First-principles data

Cs₂LiY(BH₄)₆ (space group Fm3̄) by r²SCAN → electrons per atom (filled shells, Cs 5p) 6.0, band centre from the valence band top (filled shells, Cs 5p) -5.81 eV, electrons per atom (filled shells, Y 4d) 1.6, band centre from the valence band top (filled shells, Y 4d) -2.53 eV, electrons per atom (filled shells, B 2p) 2.8, band centre from the valence band top (filled shells, B 2p) -1.24 eV
ZnIrTaO₆ (space group P4₂nm) by r²SCAN → mean electron mass 4.10 m_e
CsVO(SO₄)₂ (space group P2₁/c) by r²SCAN → electron mass (along b) 3.5 m_e
LaAl3Ge2 (space group P63/mmc) by r²SCAN → volume 20 Å³/atom
MnNbO₄ (space group Pm) by HSE06 → theoretical least direct gap 3.50 eV
Sr₃AuAl₃Ge₂ (space group P6̄2m) by r²SCAN → states at the Fermi level per eV per atom of its element (Sr 4d) 0.10, states at the Fermi level per eV per atom of its element (Au 5d) 0.075, states at the Fermi level per eV per atom of its element (Al 3p) 0.14, states at the Fermi level per eV per atom of its element (Ge 4s) 0.037, states at the Fermi level per eV per atom of its element (Ge 4p) 0.17
LaIrSbO6 (space group P312) by r²SCAN → energy of formation -2.0 eV/atom
Ca₂Ir₂ZnAl₃ (space group Cm) by r²SCAN → field gradient Vzz (Zn) 6.96 ×10²¹ V/m², field gradient's asymmetry (Zn) 0.22, quadrupole coupling size (Zn) 20.5 MHz, highest NQR line (Zn) 6.10 MHz
SrLaZnIn (space group F-43m) by r²SCAN → nearest neighbours (La–Zn) 3.40 Å, nearest neighbours (Sr–In) 3.40 Å, nearest neighbours (Sr–Zn) 3.40 Å
CuNiIO₆ (space group P4₂nm) by r²SCAN → nearest neighbours (I–O) 1.90 Å, nearest neighbours (Cu–O) 1.98 Å, nearest neighbours (Ni–O) 1.98 Å
Na2C2 (space group Immm) by r²SCAN → r2SCAN gap without the coupling 3.79 eV
Mg4SnS6 (space group Cc) by r²SCAN → r2SCAN gap without the coupling 2.84 eV
Ce(HCO2)3 (space group R3m) by r2SCAN+U → site moments (Ce) 0.96 μB
NaLi₂RhH₆ (space group P3̄m1) by r²SCAN → nearest neighbours (Rh–H) 1.65 Å, nearest neighbours (Li–H) 1.94 Å, nearest neighbours (Na–H) 2.32 Å
V₅B₂P (space group I4/mcm) by r²SCAN → interband ε2 (0.5 eV) 76, interband ε2 (0.75 eV) 58, interband ε2 (1 eV) 45, interband ε2 (1.25 eV) 33, interband ε2 (1.5 eV) 30, interband ε2 (2 eV) 24
Y₃SeBr₇ (space group P3m1) by r2SCAN+rVV10 → mean electron mass 1.40 m_e